DFT results

crystal & space group & system & experiment & theory & remark & magnetization M [μ_B/atom] \\
\hline
Al2Fe3Ti & P4/mmm, tetragonal & biaxially strained by -3.6% in the (001) plane, cell otherwise fixed & - & PBEsol & - & 0.19 \\
FeHfBC & P4/nmm, tetragonal & (001) in-plane biaxial strain of +4.5% & - & OFR2 & not the ground state & 0.30 \\
Fe6AlGe & P-6m2 & spins alternating (0001) planes & - & WC & - & 0.01 \\
CaCo3SiGe3O12 & R-3 & - & - & r2SCAN & - & 0.45 \\
CuV3O8 & C2/m & - & - & HSE06 & doubtful: the result may have an error that comes from the set-up or the analysis & 0.00 \\
Ni7Pt2Co2 & C2/m, monoclinic & - & - & v2-sregTM & - & 0.81 \\
Ni2Co2Fe & R3m, rhombohedral & - & - & HSEsol & doubtful: the run may have ended in a false, metastable or unconverged electronic or spin state & 1.68 \\
BiCu2CeO2Se2 & P4mm, tetragonal & - & - & HISS & - & 0.12 \\
EuMg5 & Cmmm & - & - & r2SCAN & not the ground state & 1.23 \\
MnLaGe & P4/nmm, tetragonal & - & - & PBEsol & - & 0.61 \\
VMgN2 & R-3m, rhombohedral & ferromagnetic (11-20) planes stacked antiferromagnetically & - & HSE06 & - & 0.00 \\
L12 Pt3Fe & - & - & Pt3Fe (disordered, Fm-3m): saturation moment per atom = 1 μB (disordered by plastic deformation, 24.9 at.% Fe) & PBEsol & not the ground state & 1.07 \\
Al4CoPt2 & P4/mmm, tetragonal & - & - & LDA & - & 0.09 \\
MnFe8Pt3 & P2/m & - & - & PBEsol & not the ground state & 2.02 \\
MnPd2Pt9 & P4/mmm & - & - & PBEsol+SOC & doubtful & 0.35 \\
TiMn2Ga & P4/mmm & - & - & PBEsol & doubtful & 0.73 \\
Gd6TaO12 & R-3 & - & - & OFR2 & - & 2.16 \\
Ni2Co3Rh & Amm2, orthorhombic & (001) in-plane biaxial strain of +2.4% & - & optB88-vdW & - & 1.20 \\
PdCo4Pt & P3m1, trigonal & - & - & r2SCAN & - & 1.35 \\
Al2Cu6CoAg3 & Cm, monoclinic & - & - & HSE06 & - & 0.17 \\
PuLi3O4 & I4/mmm, tetragonal & - & - & PBEsol & - & 0.38 \\
Fe2Mn2Sc4Si3Ge & Pm, monoclinic & - & - & PBEsol & - & 0.40 \\
CoIrTi2 & R-3m, rhombohedral & - & - & HSE06 & - & 0.00 \\
Co5AlMo2 & Amm2, orthorhombic & - & - & HSE06 & - & 1.09 \\
InTiSc2O6 & R3, rhombohedral & - & - & HSE06 & - & 0.10 \\
Pd2SmLiP2 & P-3m1, trigonal & in the unit cell of LiSmCu2P2 & - & BEEF-vdW & - & 0.93 \\
paramelaconite (Cu4O3) & - & (110) in-plane biaxial strain of -0.8% & - & PBEsol & - & 0.13 \\
CrRuTlO6 & P312, trigonal & - & - & PBEsol & - & 0.11 \\
NiBiF5 & C2/c & spins up-up-down-down & - & r2SCAN & - & 0.00 \\
Co4Si & I4/m, tetragonal & 120° magnetic spiral & - & WC & - & 0.00 \\
Al6Pt3Ni2Co & Pm, monoclinic & in the unit cell of CoNi2Cu3Al6 & - & r2SCAN+rVV10 & - & 0.09 \\
MnFeAl & I4mm & - & - & LDA & - & 0.00 \\